Compound; System; Theory; Remark; Reaction energy per additional molecule as coverage goes from 4.28 to 5.00 nm⁻² (negative if favourable) [eV]
clean Pt(111); ordered monolayer of the phosphonic acid C12H27O3P (R-PO(OH)2 → RPO3H* + ½ H2, R = dodecyl); optB88-vdW on rev-vdW-DF2 geometries; "not checked against measurements; a small difference, which magnifies errors; at one density or more, includes a rearrangement of the surface"; -2.7